First-principles data

When orthorhombic MnH(NH2) in Pma2, No. 28 is calculated with r2SCAN+rVV10, the formation enthalpy is -0.22 eV/atom. We ran r2SCAN+U on rhombohedral SrMnO2 in R-3m, No. 166 and found that its formation enthalpy is -2.41 eV/atom. When K2Cr2S5 in Fdd2 is calculated with PBE, the formation enthalpy is -0.74 eV/atom. When LiNbO3-type FeInO3 in R3c, No. 161 is calculated with HSE06, the formation enthalpy is -1.65 eV/atom.